Simulation summary

## Gd5Po2O10Cl3 [C2/m]
r2SCAN results
avg. Bader vol. (Gd): 14.9 Å3
avg. Bader vol. (Po): 20.4 Å3
avg. Bader vol. (O): 14.6 Å3
avg. Bader vol. (Cl): 30.5 Å3

## MgPdPtGa [F-43m]
r2SCAN results
avg. Bader vol. (Mg): 5.0 Å3
avg. Bader vol. (Pd): 18.9 Å3
avg. Bader vol. (Pt): 23.3 Å3
avg. Bader vol. (Ga): 12.5 Å3

## Ba2PdBi6 [P-3m1]
r2SCAN+rVV10 results
avg. Bader vol. (Ba): 27.9 Å3
avg. Bader vol. (Pd): 21.9 Å3
avg. Bader vol. (Bi): 34.8 Å3

## Nb2Co2Ga [Immm]
r2SCAN results
avg. Bader vol. (Nb): 14.6 Å3
avg. Bader vol. (Co): 13.9 Å3
avg. Bader vol. (Ga): 13.9 Å3

## Ca3Cu3Ge [C2/m]
r2SCAN results
avg. Bader vol. (Ca): 15.4 Å3
avg. Bader vol. (Cu): 26.8 Å3
avg. Bader vol. (Ge): 26.0 Å3

## C12H8Cl4N2 [C2/c]
r2SCAN+rVV10 results
avg. Bader vol. (C): 9.5 Å3
avg. Bader vol. (H): 4.7 Å3
avg. Bader vol. (N): 16.0 Å3
avg. Bader vol. (Cl): 28.0 Å3

## Ni8Si2Sb [C2/m]
r2SCAN results
avg. Bader vol. (Ni): 11.2 Å3
avg. Bader vol. (Si): 10.6 Å3
avg. Bader vol. (Sb): 16.5 Å3

## La2CoRuO8 [P-1]
r2SCAN+U results
avg. Bader vol. (La): 17.4 Å3
avg. Bader vol. (Co): 11.9 Å3
avg. Bader vol. (Ru): 8.9 Å3
avg. Bader vol. (O): 12.3 Å3

## Tl3PaSn2S6 [C2/m]
r2SCAN+rVV10 results
avg. Bader vol. (Tl): 30.2 Å3
avg. Bader vol. (Pa): 19.0 Å3
avg. Bader vol. (Sn): 22.3 Å3
avg. Bader vol. (S): 27.8 Å3

## Rb2VCl5F [I4mm]
r2SCAN+U+rVV10 results
avg. Bader vol. (Rb): 26.7 Å3
avg. Bader vol. (V): 7.9 Å3
avg. Bader vol. (Cl): 29.8 Å3
avg. Bader vol. (F): 17.8 Å3

## Cs4CdSb2 [R-3m]
r2SCAN+rVV10 results
avg. Bader vol. (Cs): 46.5 Å3
avg. Bader vol. (Cd): 38.7 Å3
avg. Bader vol. (Sb): 65.6 Å3

## SrWON2 [P1]
r2SCAN results
avg. Bader vol. (Sr): 15.6 Å3
avg. Bader vol. (W): 9.6 Å3
avg. Bader vol. (O): 12.5 Å3
avg. Bader vol. (N): 13.3 Å3

## AgCuPuO5 [C2/c]
r2SCAN+U results
avg. Bader vol. (Ag): 21.3 Å3
avg. Bader vol. (Cu): 11.4 Å3
avg. Bader vol. (Pu): 13.1 Å3
avg. Bader vol. (O): 13.8 Å3

## V5WRu4 [P4/mmm]
r2SCAN results
avg. Bader vol. (V): 9.4 Å3
avg. Bader vol. (W): 17.8 Å3
avg. Bader vol. (Ru): 17.8 Å3

## Ag9BS6 [P1]
r2SCAN results
avg. Bader vol. (Ag): 18.7 Å3
avg. Bader vol. (B): 3.9 Å3
avg. Bader vol. (S): 21.3 Å3

## CsKGeSe2S [C2/m]
r2SCAN+rVV10 results
avg. Bader vol. (Cs): 38.4 Å3
avg. Bader vol. (K): 22.7 Å3
avg. Bader vol. (Ge): 15.2 Å3
avg. Bader vol. (Se): 40.2 Å3
avg. Bader vol. (S): 37.5 Å3